{"compound": "cyclo[CCHCH2CHCHCHCH2CH]* + * → cyclo[CCCH2CHCHCHCH2CH]* + H* over Rh(111)", "method": "harmonic transition-state theory on r2SCAN+rVV10//rev-vdW-DF2", "remark": "the same calculation in rev-vdW-DF2 missed its lab check on barriers; the slab's lower magnetic state isn't used", "log10(kf/s⁻¹) at 200 °C": 9.3, "log10(kf/s⁻¹) at 300 °C": 10.0, "log10(kf/s⁻¹) at 400 °C": 10.4, "log10 of the reverse reaction rate per site in s⁻¹ at unit coverages and 300 °C": 7.7}
{"compound": "decomposition of surface-bound RuH2(PF3)4 to RuH2(PF3)3* and PF3* on Ru/Si-terminated CsCl-type RuSi (110)", "method": "harmonic transition-state theory on rev-vdW-DF2", "remark": "this method missed its lab check on barriers", "log10(kf/s⁻¹) at 200 °C": 11.4, "log10(kf/s⁻¹) at 300 °C": 11.7, "log10(kf/s⁻¹) at 400 °C": 11.9, "log10 of the reverse reaction rate per site in s⁻¹ at unit coverages and 300 °C": -7.6, "log10 of the reactive sticking coefficient at 300 °C": -0.3}
{"compound": "the reaction C2H4* → CH2CH* + H* on Mo/Si-terminated tetragonal MoSi2(110)", "method": "harmonic transition-state theory on RPBE//rev-vdW-DF2", "log10(kf/s⁻¹) at 200 °C": 7.9, "log10(kf/s⁻¹) at 300 °C": 8.9, "log10(kf/s⁻¹) at 400 °C": 9.5, "log10 of the reverse reaction rate per site in s⁻¹ at unit coverages and 300 °C": 8.4, "log10 of the reactive sticking coefficient at 300 °C": -5.6}
{"compound": "SiH3CH2CHCH2(ads) → SiH2CH2CHCH2(ads) + H(ads) on Si-terminated RhSi(011) (MnP type, axes b < a < c)", "method": "harmonic transition-state theory on r2SCAN+rVV10//rev-vdW-DF2", "remark": "the same calculation in rev-vdW-DF2 missed its lab check on barriers; it probably has a faster way to split; the saddle is mainly another motion than the bond's breaking", "log10(kf/s⁻¹) at 200 °C": 11.3, "log10(kf/s⁻¹) at 300 °C": 11.5, "log10(kf/s⁻¹) at 400 °C": 11.7, "log10 of the reverse reaction rate per site in s⁻¹ at unit coverages and 300 °C": 0.8, "log10 of the reactive sticking coefficient at 300 °C": 0.0}
{"compound": "the reaction TiCl* + H* → Ti* + HCl* on N/Ti-terminated TiN(100)", "method": "harmonic transition-state theory on rev-vdW-DF2", "remark": "this method missed its lab check on barriers; the saddle is only one stage's, and another may be higher; freeing the products takes more than this barrier; DFT didn't follow the whole path; a reactant or product has no intact minimum", "log10(kf/s⁻¹) at 200 °C, per site at unit coverages": -8.1, "log10(kf/s⁻¹) at 300 °C, per site at unit coverages": -4.2, "log10(kf/s⁻¹) at 400 °C, per site at unit coverages": -1.5}
{"compound": "reaction Al(Me-amd)(CH3)2* → Al(Me-amd)(CH3)* + CH3* on Ru(10-11)", "system": "Me-amd: N,N'-dimethylacetamidinate", "method": "harmonic transition-state theory on RPBE//rev-vdW-DF2", "remark": "the saddle is mainly another motion than the bond's breaking", "log10(kf/s⁻¹) at 200 °C": 11.2, "log10(kf/s⁻¹) at 300 °C": 11.4, "log10(kf/s⁻¹) at 400 °C": 11.6, "log10 of the reverse reaction rate per site in s⁻¹ at unit coverages and 300 °C": 1.8, "log10 of the reactive sticking coefficient at 300 °C": -7.4}
{"compound": "reaction Ti(CH3CH(CH2)CH3)Br3* + H* → TiBr3* + CH3CH(CH3)CH3* on Al-terminated γ-TiAl(110)", "method": "harmonic transition-state theory on rev-vdW-DF2", "remark": "this method missed its lab check on barriers; a much lower path may exist", "log10(kf/s⁻¹) at 200 °C, per site at unit coverages": -0.2, "log10(kf/s⁻¹) at 300 °C, per site at unit coverages": 2.2, "log10(kf/s⁻¹) at 400 °C, per site at unit coverages": 3.9, "log10 of the reverse reaction rate per site in s⁻¹ at unit coverages and 300 °C": 0.7}
{"compound": "reaction Al(CH3CH(CH3)O)(N(CH3)2)* → Al(N(CH3)2)* + CH3CH(CH3)O* on Al-terminated Al3Ti(110)", "method": "harmonic transition-state theory on r2SCAN+rVV10//rev-vdW-DF2", "remark": "the same calculation in rev-vdW-DF2 missed its lab check on barriers", "log10(kf/s⁻¹) at 200 °C": 1.0, "log10(kf/s⁻¹) at 300 °C": 3.1, "log10(kf/s⁻¹) at 400 °C": 4.5, "log10 of the reverse reaction rate per site in s⁻¹ at unit coverages and 300 °C": 9.2}